{"formula": "TiN(111), with a full layer of O in the places of the next N, and H on one O in three", "case": "reaction OH* + BuPO3H2 → O2P(OH)Bu* + H2O (BuPO3H2 = butylphosphonic acid), 0.93 nm² cell", "xc": "optB88-vdW//r²SCAN+rVV10", "remark": "r2SCAN+rVV10 missed its lab check on barriers; from a constrained structure, not a true saddle", "activation barrier (from the adsorbed state) [eV]": 2.38, "transition-state energy (relative to the separated reactants) [eV]": 0.77}
{"formula": "TeCl⁺ + O + 2e⁻ channel in electron ionization of gaseous TeOCl", "xc": "PBE0-D3(BJ)//ωB97X-D3(BJ)", "remark": "not checked against measurements", "thermochemical threshold energy at 0 K [eV]": 12.40}
{"formula": "MgCp2 adsorbed on bare β-Ga2O3(010)", "case": "non-dissociative adsorption, θ = 0.73 nm⁻²", "xc": "r²SCAN+rVV10", "remark": "partly dissociated, with a bond stretched by over 18%; the surface is metastable, as it has a lower form", "net Bader charge on the adsorbate [e]": 0.64, "vacuum level shift on adsorption [eV]": -0.73}
{"formula": "ZrO2", "sg": "P4_2/nmc, tetragonal", "case": "palladium substituting for zirconium (Pd_Zr)", "xc": "HSE", "distance from the Pd atom to its nearest neighbour, O (charge -2) [Å]": 1.94, "displacement of the Pd atom from the lattice site (charge -2) [Å]": 1.07, "distance from the Pd atom to its nearest neighbour, O (charge -3) [Å]": 2.08, "displacement of the Pd atom from the lattice site (charge -3) [Å]": 0.95, "distance from the Pd atom to its nearest neighbour, O (charge -4) [Å]": 2.01, "displacement of the Pd atom from the lattice site (charge -4) [Å]": 1.14}